First-principles data

Task: estimate the GGA-PBEsol result for a (110)-oriented surface of NbPdSi (#62) (film thickness 6.5 Å).
Answer: γ$_{surf}$ 2.49 J m-2

Task: estimate the GGA-PBEsol result for substitutional aluminum on the gallium site (site 1 of 3) in Sr$_{2}$Pd$_{3}$AuGa$_{4}$ (#115) (sublattice concentration 1/16).
Answer: ΔE$_{sub}$ -0.06 eV

Task: estimate the GGA-PBEsol result for a neutral Hg vacancy in AgHg2InS4 (I-42m) (32-atom cell, from the pure elements).
Answer: ΔE$_{f}$ 2.22 eV

Q: What does PET-MAD-S 1.6 (machine-learned potential) give for neutral antisite Br on the As sublattice in Zn3AsBr2I (Pm, #6) (28-atom cell, from the pure elements)?
A: The ΔE$_{f}$ is 1.31 eV.